Computed values

## ScAgGa (space group P63/mmc)
r2SCAN+rVV10 results
remark: the magnetic order is undecided
maximum on-site magnetic moment: 0.11 Bohr magnetons
saturation magnetisation μ_0M_s: 0.03 T
spin polarization ratio at the Fermi energy (absolute value): 30 %
energy gain of the FM state over the most stable alternative spin configuration: 0.9 meV per magnetic atom

## Mg6Mo2O9 (space group C2/m)
r2SCAN+U results
maximum on-site magnetic moment: 1.67 Bohr magnetons
saturation magnetisation μ_0M_s: 0.00 T

## ZrFe4Al8 (space group I4/mmm)
r²SCAN results
maximum on-site magnetic moment: 1.89 Bohr magnetons
saturation magnetisation μ_0M_s: 0.40 T
spin polarization ratio at the Fermi energy (absolute value): 8 %
energy gain of the FM state over the most stable alternative spin configuration: 14 meV per magnetic atom

## Ti₂BeO₄ (space group P2₁/c)
r2SCAN+U results
maximum on-site magnetic moment: 0.72 Bohr magnetons
saturation magnetisation μ_0M_s: 0.17 T
energy gain of the FM state over the most stable alternative spin configuration: -6 meV per magnetic atom

## Pd₁₂Co₄S₇ (space group I-43m)
r²SCAN results
maximum on-site magnetic moment: 1.79 Bohr magnetons
saturation magnetisation μ_0M_s: 0.00 T
spin polarization ratio at the Fermi energy (absolute value): 0.00 %
energy gain of the FM state over the most stable alternative spin configuration: -32 meV per magnetic atom

## HfNi₂O₅ (space group P1)
r2SCAN+U results
maximum on-site magnetic moment: 1.57 Bohr magnetons
saturation magnetisation μ_0M_s: 0.28 T
energy gain of the FM state over the most stable alternative spin configuration: 39 meV per magnetic atom

## VSnYS₅ (space group P2₁/m)
r2SCAN+rVV10 results
maximum on-site magnetic moment: 1.66 Bohr magnetons
energy gain of the FM state over the most stable alternative spin configuration: -37.7 meV per magnetic atom

## Bi₃GdO₆ (space group P-42m)
r2SCAN+rVV10 results
remark: the magnetic order is undecided
maximum on-site magnetic moment: 6.86 Bohr magnetons
saturation magnetisation μ_0M_s: 0.00 T
energy gain of the FM state over the most stable alternative spin configuration: -1 meV per magnetic atom